Computed values

Calculations on hexagonal PbPdLa in P-62m with PBEsol with spin–orbit coupling yield a phonon energy ħω below which 50% of the resistivity ρ(77 K) arises of 9.1 meV.
Calculations on tetragonal Pt5Pd2Zr in I4/mmm with r²SCAN yield a phonon energy ħω below which 50% of the resistivity ρ(77 K) arises of 12 meV.